compound & symmetry & case & method & remark & result \\
\hline
MgZnSiO$_4$ & Imma & - & AM05 & doubtful & reciprocal of the direction-averaged inverse hole effective mass 2.232 m₀ \\
CdAt$_2$ & R-3m & freestanding sheet, 4 layers & r²SCAN+D3(BJ) & - & reciprocal of the direction-averaged inverse hole effective mass 0.603 m₀ \\
BiSb$_3$W$_2$O$_{12}$ & Cm & - & PBEsol & doubtful & reciprocal of the direction-averaged inverse hole effective mass 2.967 m₀ \\
InSbS & C2/m & sheet, 1 layer & r²SCAN+D4 & - & reciprocal of the direction-averaged inverse hole effective mass 1.056 m₀ \\
Ag$_4$CdHgBr$_8$ (silver cadmium mercury bromide) & Amm2 & - & PBEsol & - & reciprocal of the direction-averaged inverse hole effective mass 0.666 m₀; ΔE$_{mix}$ vs. I-42m Ag$_2$HgBr$_4$ and I-42m Ag$_2$CdBr$_4$ -0.010 meV/atom \\
Y$_2$PbTe$_4$ (yttrium lead telluride) & C2/m & - & LDA & - & reciprocal of the direction-averaged inverse hole effective mass 0.470 m₀ \\
lead orthogermanate (Pb$_2$GeO$_4$) & Pmc2$_1$ & - & PBEsol & doubtful & reciprocal of the direction-averaged inverse hole effective mass 0.967 m₀ \\
Zn$_2$SiF$_8$ & C2/m & - & r2SCAN & doubtful & reciprocal of the direction-averaged inverse hole effective mass 2.500 m₀ \\
BiSF & Pnma & freestanding sheet, 2 layers & r²SCAN+D3(BJ) & - & reciprocal of the direction-averaged inverse hole effective mass 2.075 m₀ \\
NaLi3Be4Sb4 & I4mm & - & PBEsol & - & reciprocal of the direction-averaged inverse hole effective mass 0.235 m₀; Hill shear modulus 20.53 GPa; VRH Young's modulus 52.90 GPa; highest Gamma-point phonon wavenumber of the calculated cell 482.9 1/cm; ΔE$_{mix}$ vs. P4/nmm NaBeSb and P4/nmm LiBeSb 15.34 meV/atom; Poisson's ratio (Voigt–Reuss–Hill average) 0.288 \\
ZnHg3Se4 & Cm & - & HSE06 & - & reciprocal of the direction-averaged inverse hole effective mass 0.104 m₀; ΔE$_{mix}$ vs. P63mc ZnSe and P63mc HgSe 15.81 meV/atom \\
SnPb$_2$TeO$_4$Br$_2$ & Amm2 & - & r2SCAN & - & reciprocal of the direction-averaged inverse hole effective mass 1.204 m₀ \\
Pb$_2$Ca$_2$SbBiS & I4mm & - & TASK & - & reciprocal of the direction-averaged inverse hole effective mass 0.403 m₀ \\
Pb$_2$SiGeO$_6$ & Fm-3m & - & AM05 & - & reciprocal of the direction-averaged inverse hole effective mass 0.471 m₀; Hill shear modulus 125.4 GPa; VRH Young's modulus 312.3 GPa; highest Gamma-point phonon wavenumber of the calculated cell 768.7 1/cm; Poisson's ratio (Voigt–Reuss–Hill average) 0.245; polycrystalline P-wave velocity 6.255 km/s \\
In$_3$Al$_2$NP$_4$ & Cm & - & LDA & - & reciprocal of the direction-averaged inverse hole effective mass 0.152 m₀ \\
NaCN$_4$H$_3$O & Pmma & - & r²SCAN+D3(BJ) & doubtful & reciprocal of the direction-averaged inverse hole effective mass 1.685 m₀ \\
cubic caesium cadmium chloride & Pm-3m & - & LAK & doubtful & reciprocal of the direction-averaged inverse hole effective mass 0.680 m₀ \\
Y$_3$CuO$_6$ (yttrium copper oxide) & P-1 & - & r²SCAN+D3(BJ) & doubtful & reciprocal of the direction-averaged inverse hole effective mass 1.412 m₀ \\
Ba$_3$CaTeSe$_3$ & Amm2 & - & r2SCAN & - & reciprocal of the direction-averaged inverse hole effective mass 0.485 m₀; ΔE$_{mix}$ vs. Cmmm Ba$_3$CaSe$_4$ and Cmmm Ba$_3$CaTe$_4$ 8.596 meV/atom \\
Sr$_2$ScBiO$_6$ (strontium scandium bismuth oxide) & R-3 & - & PBEsol & doubtful & reciprocal of the direction-averaged inverse hole effective mass 2.647 m₀ \\
titanium dichloride (TiCl$_2$) & R3m & freestanding sheet, 2 layers & LDA & - & reciprocal of the direction-averaged inverse hole effective mass 0.618 m₀ \\
HfTi$_2$SiO$_8$ & Imm2 & - & PBEsol & - & reciprocal of the direction-averaged inverse hole effective mass 1.924 m₀ \\
bromine chloride (BrCl) & Cmcm & - & TASK & - & reciprocal of the direction-averaged inverse hole effective mass 1.654 m₀ \\
K$_2$NaI$_3$ (potassium sodium iodide) & Immm & - & PBEsol & - & reciprocal of the direction-averaged inverse hole effective mass 0.927 m₀; Hill shear modulus 6.89 GPa; VRH Young's modulus 17.69 GPa; Poisson's ratio (Voigt–Reuss–Hill average) 0.284; polycrystalline P-wave velocity 2.597 km/s \\
SrCaAl$_4$Po$_8$ & P422 & - & r²SCAN+rVV10 & - & reciprocal of the direction-averaged inverse hole effective mass 0.201 m₀ \\
Cs$_2$PbZn$_2$S$_4$ (cesium lead zinc sulfide) & C2/m & - & PBEsol & - & reciprocal of the direction-averaged inverse hole effective mass 1.135 m₀; Hill shear modulus 18.24 GPa; VRH Young's modulus 45.70 GPa; Poisson's ratio (Voigt–Reuss–Hill average) 0.253; polycrystalline P-wave velocity 3.304 km/s \\
tetragonal rubidium hexaiodopalladate & I4/m & - & BLYP & doubtful: the gap is so narrow that the bands may be inverted & reciprocal of the direction-averaged inverse hole effective mass 1.044 m₀ \\
Cd2STe & I-42d & - & N12-SX & - & reciprocal of the direction-averaged inverse hole effective mass 0.326 m₀ \\
AgCuHgSiS$_4$ & I-4 & - & EV93 & doubtful & reciprocal of the direction-averaged inverse hole effective mass 0.535 m₀ \\
Cs2MgZnTl2F8 & Amm2 & - & LDA & - & reciprocal of the direction-averaged inverse hole effective mass 1.224 m₀; ΔE$_{mix}$ vs. I4mm CsMgTlF$_4$ and I4mm CsZnTlF$_4$ 0.384 meV/atom \\
γ-indium monoselenide & R3m & freestanding sheet, 2 layers & SCAN+rVV10 & - & reciprocal of the direction-averaged inverse hole effective mass 3.151 m₀ \\
InGa$_5$Se$_5$S & Cm & - & mBJ & - & reciprocal of the direction-averaged inverse hole effective mass 0.438 m₀ \\